First-principles data

We ran rVV10 on HgSnSe2 (space group P6_3mc, #186) and found that its bulk modulus is 23 GPa.
We ran DFT-HSE06 on β-CdAg2I4 (space group I-42m, #121) ((100) in-plane biaxial strain of -2.4%) (remark: without LO-TO splitting) and found that its highest zone-center phonon frequency is 144 cm-1.
When Co2NiGe2 (space group P3m1, #156) is calculated with DFT-r2SCAN, the formation energy is -0.02 eV/atom.
When ZnPtTi (space group P-3m1, #164) is calculated with MACE-MPA-0 (machine-learned potential), the bulk modulus is 166 GPa.
When CsTlO2 (space group R-3m) (-2.25% biaxial strain in the (0001) plane) is calculated with DFT (LDA), the lowest optical phonon at the zone centre (negative if imaginary) is 53.78 cm⁻¹, the mean electronic relative permittivity is 5.485 and the long-wavelength refractive index (mean over directions) is 2.342.
We ran DFT (LDA) on SnLa3O (space group Pm-3m, #221) ((001) in-plane biaxial strain of +1.6%) (remark: without LO-TO splitting) and found that its highest zone-center phonon frequency is 387 cm-1.
When V (space group Pm-3n, #223) is calculated with DFT-r2SCAN, the density of states within about 0.4 eV of the Fermi level is 1.274 states/eV per atom and the highest zone-centre vibration of the computed cell is 333.0 cm⁻¹.
When D019 Mn3Ge ((0001) in-plane biaxial strain of +1.6%) is calculated with DFT-PBEsol, the volume is 11.7 Å³/atom.